Computed values

1. gallium zinc oxide (amorphous, 1 Ga per 5 Zn), O atom (neighbours Zn at 1.90 Å (which has 4 O), Zn at 1.96 Å (3 O), Zn at 2.01 Å (4 O); 1.62 Å from the defect) at an O vacancy holding one H (charge 0; as H on metal; the missing O was bonded to 2 Ga and 1 Zn; nearest metals Ga at 1.9 Å, Ga at 2.1 Å, Zn at 2.5 Å, Zn at 2.8 Å and Zn at 2.8 Å): r²SCAN (remark: a learned potential made the glass; it may ionize in a larger cell; this form is never the stable one in HSE06) l = 0 component of the spin population in the atom's PAW augmentation sphere 0.005 electrons, atomic p spin population (PAW sphere) 0.081 electrons